We ran r²SCAN+rVV10 on NHS7 (Pnma, No. 62) and found that its electron effective mass m* is 1.80 m_0.
We ran r²SCAN+rVV10 on CuMnInSe3 (Cm) and found that its electron effective mass m* is 0.17 m_0.
We ran r²SCAN+U on NiSnF4 (P-1) and found that its electron effective mass m* is 2.20 m_0.
When C5H12CuN2O4 (P-1, No. 2) is calculated with r²SCAN+rVV10, the electron effective mass m* is 47.00 m_0.
We ran r2SCAN on Li5TcN4 (Pmmn, No. 59) and found that its electron effective mass m* is 1.90 m_0.
We ran r²SCAN+rVV10 on Cs2CePu2Se6 (C2/m, No. 12) and found that its electron effective mass m* is 9.90 m_0.
We ran r²SCAN+rVV10 on Tl3OsBr2Cl6 (C2/m, No. 12) and found that its electron effective mass m* is 3.90 m_0.
We ran r²SCAN+rVV10 on RbPuGe2Cl8 (P-1, No. 2) and found that its electron effective mass m* is 27.00 m_0.
We ran r2SCAN on BaSrHgSn (F-43m, No. 216) and found that its electron effective mass m* is 0.14 m_0.
We ran r²SCAN+rVV10 on C3H10N9NaO5 (Pc, No. 7) and found that its electron effective mass m* is 19.00 m_0.
We ran r2SCAN on Ba2ErRuO6 (Fm-3m) and found that its electron effective mass m* is 0.86 m_0.
When C15H12N2O2S (P2_1, No. 4) is calculated with r²SCAN+rVV10, the electron effective mass m* is 11.00 m_0.
We ran r2SCAN on ZnRhF6 (P-31c) and found that its electron effective mass m* is 34.00 m_0.
When AgAlSe2 (P-4m2, No. 115) is calculated with r²SCAN+rVV10, the electron effective mass m* is 0.17 m_0.
We ran r2SCAN on KOH (P21/c) and found that its electron effective mass m* is 0.47 m_0.
We ran r2SCAN on NaPdUS3 (Cmcm, No. 63) and found that its electron effective mass m* is 5.40 m_0.
When Cr2(PO4)3 (R-3, No. 148) is calculated with HSE06, the electron effective mass m* is 2.70 m_0.
When Na3AuO2 (P4_2/mnm, No. 136) is calculated with r2SCAN, the electron effective mass m* is 1.50 m_0.
We ran r²SCAN+rVV10 on C11H15NO5 (P-1, No. 2) and found that its electron effective mass m* is 13.00 m_0.
We ran r²SCAN+rVV10 on C4H5O3F3 (C2) and found that its electron effective mass m* is 28.00 m_0.
When CuInCl4 (I-4) is calculated with r²SCAN+rVV10, the electron effective mass m* is 0.49 m_0.
When InSiSe3 (P-31m) is calculated with r²SCAN+rVV10, the electron effective mass m* is 0.16 m_0.
When RbSr2Cr2F11 (I4/mmm, No. 139) is calculated with r²SCAN+U, the electron effective mass m* is 4.80 m_0.
When Na3Sr2MoO6 (C2/m, No. 12) is calculated with r²SCAN+U, the electron effective mass m* is 5.90 m_0.